{"compound": "CaF₂", "space_group": "Fm3̄m, #225", "system": "Vac_Ca-Na_Ca pair, in the lowest-lying minimum on its diffusion path", "method": "HSE06", "remark": "the pair may not be bound; not checked against measurements", "relaxation volume at charge -3, Fermi level at the top of the valence band [Å^3]": 27.3, "relaxation volume in charge state -3 with the Fermi level at the conduction band minimum [Å^3]": -9.2}
{"compound": "thermal ALD of Mo5Si3 on Si-terminated Mo5Si3(110) from Mo((CH3)3CN)2(N(CH3)2)2, then SiH4, then H2", "system": "doses: 10 Pa for 2 s then 100 Pa for 10 s then 100 Pa for 10 s, with 5 s purges", "method": "a mean-field microkinetic model on r2SCAN+rVV10//rev-vdW-DF2 (worse than guessing on published processes)", "remark": "this model missed its lab check; growth from the precursor alone may be false; the model has no sink for the precursor's carbon, so any that stays limits growth; saturation is unsure, as dense layers rebuild the surface; no growth of Mo5Si3, with solid Si3N4 favoured; that may be false, as this functional puts deposition too far uphill", "net per-cycle Mo growth at 100 °C [atoms/nm²]": 0.00, "net per-cycle Si growth at 100 °C [atoms/nm²]": 0.00, "net per-cycle Mo growth at 200 °C [atoms/nm²]": 0.00, "net per-cycle Si growth at 200 °C [atoms/nm²]": 0.00, "net per-cycle Mo growth at 400 °C [atoms/nm²]": 0.00, "net per-cycle Si growth at 400 °C [atoms/nm²]": 0.00}